Computed values

Crystal; Space group; System; Functional; Remark; Work function [eV]
Ru2PtGa3; P4/mmm; (110) surface, 8.6 Å film; r²SCAN+rVV10+SOC; -; 4.99
CaIr2B2; -; film with its surfaces parallel to the (010) planes, t ≈ 9 Å, outermost Ca atoms replaced with Sr; EV93; -; 3.44
Rh2Pd3; R-3m; (10-11) surface, 9.4 Å film; HSE06; -; 4.95
hexagonal TiRuP; P-62m, #189; (10-10) surface plane, 16.1 Å thick layer; GGA-PBEsol; -; 3.93
rhombohedral La2FePdO6; R-3, #148; (11-20) surface plane, 11.3 Å thick layer; r²SCAN+rVV10; not the ground state; 4.95
cubic NpSb (neptunium antimonide); Fm-3m, #225; (001) surface plane, 18.4 Å thick layer; r²SCAN; -; 3.86
monoclinic Ca3YHf2As6; C2/m, #12; (010) surface plane, 5.9 Å thick layer; HSEsol; -; 4.56
monoclinic VMo4; C2/m, #12; (001) surface plane, 8.0 Å thick layer; HSE06; -; 3.99
SrTiF6; -; (110) film, about 9 Å thick (on the ordered crystal's own axes), with Br for the outermost F; GGA-PBEsol; -; 4.41
tetragonal NiAgCu5; I4mm, #107; (100) surface plane, 6.6 Å thick layer; HSE06; doubtful; 4.21
tetragonal YScSi; I4/mmm, #139; (100) surface plane, 8.3 Å thick layer; r²SCAN+D3(BJ); -; 3.29
tetragonal ZrMnPt2; I4/mmm, #139; (100) surface plane, 12.0 Å thick layer; r²SCAN; -; 4.15
orthorhombic Ru4Ni; Immm, #71; (001) surface plane, 13.1 Å thick layer; LDA; -; 4.83
trigonal Cu2FeAlO4; P-3m1, #164; (10-10) surface plane, 7.3 Å thick layer; GGA-PBEsol; doubtful: the run may have ended in a false, metastable or unconverged electronic or spin state; 4.52
hexagonal Nb4C2SiGe; P-6m2, #187; (11-20) surface plane, 4.8 Å thick layer; r²SCAN+D3(BJ); -; 4.07
rhombohedral MgFe6Ge4; R-3m, #166; (0001) surface plane, 6.5 Å thick layer; r²SCAN; -; 4.90
tetragonal Mg4Sc5Rh; P4/mmm, #123; (101) surface plane, 9.6 Å thick layer; r²SCAN; -; 3.44
tetragonal WPt8; I4/mmm, #139; (001) surface plane, 3.9 Å thick layer; GGA-PBEsol; -; 5.66
Ti5Ge; Cmmm; (010) surface, 12.7 Å film; GGA-PBEsol; -; 4.62
rhombohedral Ti7Co6; R-3m, #166; (10-11) surface plane, 4.2 Å thick layer; r²SCAN; doubtful; 3.93
Si2Te; -; neutral Si vacancy (next to 2 Si and 2 Te) in a sheet, 24-atom cell; GGA-PBEsol; doubtful; 4.15
Pd2Ni6N; -; film with its surfaces parallel to the (111) planes, thickness: approx. 8 Å, indexing: ordered cell; GGA-PBEsol; -; 5.28
cubic Y6Al2O; Fm-3m, #225; (111) surface plane, 16.4 Å thick layer; r²SCAN; -; 3.58
orthorhombic ZrCoSi; Pnma, #62; (001) surface plane, 7.0 Å thick layer; HSE06; -; 3.24
monoclinic CoNiCu4; Cm, #8; (010) surface plane, 7.4 Å thick layer; GGA-PBEsol; -; 4.54
tetragonal Ta5Rh4Pt; P4/mmm, #123; (110) surface plane, 8.0 Å thick layer; r²SCAN; -; 4.55
rhombohedral AgCu3Al3; R3m, #160; (11-20) surface plane, 6.9 Å thick layer; HSE06; -; 4.14
IrIn2; -; film with its surfaces parallel to the (110) planes, t ≈ 9 Å, outermost In atoms replaced with Sn; WC; -; 4.53
orthorhombic SnSeTe; Pnma, #62; (001) surface plane, 8.8 Å thick layer; r²SCAN; -; 4.78
rhombohedral trinickel disulfide; -; (0001) surface plane, 9.3 Å thick layer; r²SCAN+rVV10; -; 5.41
rhombohedral Hf2NbMoC4; R3m, #160; (11-20) surface plane, 6.4 Å thick layer; HSE06; -; 3.61
monoclinic Co2PtNi8; C2/m, #12; (001) surface plane, 16.1 Å thick layer; GGA-PBEsol; -; 4.45